wurtzite gallium mononitride, iron at the gallium position neighboring sulfur at the nitrogen position, spin-5/2 defect with charge +1 in a roughly C_3v configuration by DD-PBE0 on HSE06 geometries -> sum of Fe atomic spin populations 4.00 electrons, sum of Ga atomic spin populations 0.12 electrons, sum of N atomic spin populations 0.75 electrons, sum of S atomic spin populations 0.13 electrons
β-gallium sesquioxide, iron at the gallium position neighboring zinc at the gallium position, S = 5/2 center of charge -1 and roughly C1 symmetry, on one Ga site coordinated by 4 O at 1.84 Å on average and another by 6 O at 2.00 Å on average by HSE -> sum of Fe atomic spin populations 4.29 electrons, sum of Ga atomic spin populations 0.03 electrons, sum of O atomic spin populations 0.68 electrons, sum of Zn atomic spin populations 0.01 electrons